Computed values

PBEsol+U gives Cu2EuGa2 (P4/nmm, No. 129) a N(E) within ~0.2 eV of EF of 0.549 states/eV per atom, an electron spin polarization in an energy window around EF of 1.17 % and a largest local spin magnetic moment μ_spin of 6.703 Bohr magnetons.
HSE03+SOC predicts that Pd5Ag2Te (I4mm) has a N(E) within ~0.2 eV of EF of 0.286 states/eV per atom.
r2SCAN predicts that Hf4Si2CN (P-3m1) has a N(E) within ~0.2 eV of EF of 0.331 states/eV per atom, a Hill shear modulus of 111.3 GPa, a polycrystalline Young's modulus (Hill) of 276.8 GPa, an elastic stiffness coefficient c11 of 292.0 GPa, an elastic stiffness coefficient c12 of 95.43 GPa and an elastic stiffness coefficient c13 of 131.0 GPa.
vdW-DF2 gives Cd2Se5Sn2Zn (R3m, No. 160) (under 3 GPa pressure) a N(E) within ~0.2 eV of EF of 0.120 states/eV per atom.
LDA predicts that Ir4Ni2Pd3 (Immm) has a N(E) within ~0.2 eV of EF of 1.632 states/eV per atom.
LDA gives HgCu5 (P-62m) a N(E) within ~0.2 eV of EF of 0.273 states/eV per atom.
optB88-vdW predicts that Al2Ga2N3P (Cm, No. 8) (under uniaxial strain of -1% in the [001] direction) has a N(E) within ~0.2 eV of EF of 0.024 states/eV per atom.
r2SCAN predicts that CoNb2NiSi2 (R-3m, No. 166) has a N(E) within ~0.2 eV of EF of 0.749 states/eV per atom.